Simulation summary

TlSc2PS2 (P-3m1), start: r²SCAN, carriers: electrons
functional: G₀W₀@r2SCAN
G0W0 electron effective mass along the lightest direction: 0.34 m_0
me* (G0W0, heaviest direction): 0.51 m_0
assured electron density-of-states effective mass (G0W0): 0.82 m_0
G0W0 Fermi surface complexity factor for electrons: 3.1
assured electron complexity factor (G0W0): 3.1

Mn2PtO6 (P2_12_12)
functional: r2SCAN+U
shear modulus: 123 GPa
Young's modulus: 314 GPa

Cs2CdGeTe4 (C2/c)
functional: HSE
calculated direct band gap: 1.31 eV

Au3NbTe3Se (R3m), temperature: 300
functional: Boltzmann equation in PET-MAD, on a structure that the potential relaxed and DFT didn't
relative coherence contribution to the lattice thermal conductivity at 300 K (BTE, machine-learned potential): 5.61 %
fractional four-phonon scattering rate Γ4/Γ_tot of heat-carrying phonons at 300 K from the Boltzmann transport equation (BTE) using an ML interatomic potential: 25.8 %
phonon mean free path at 50% cumulative lattice thermal conductivity at 300 K (BTE, machine-learning potential): 66.5 nm
κph(300 K) along a from Boltzmann transport with a machine-learned force field: 1.09 W/(m·K)
bb component of the lattice thermal conductivity tensor at 300 K (BTE with MLIP force constants): 1.09 W/(m·K)
κph ∥ c (300 K, BTE, ML potential): 1.15 W/(m·K)

Ti4CP3 (P6_3/mmc)
functional: GGA-PBEsol
shear modulus: 91 GPa
Young's modulus: 230 GPa

W5ReC6 (P-62m)
functional: r²SCAN
density: 15.79 g/cm^3
signed distance to the hull of all other phases (positive above): 6 meV per atom
cohesive energy: 7.91 eV/atom
density of states at the Fermi level: 0.12 per eV per atom

MgZr4N6 (C2/m)
functional: r²SCAN
incompressibility: 185 GPa

spinel CoRh2O4
functional: r2SCAN+U
mean atomic volume: 11.1 Å³ per atom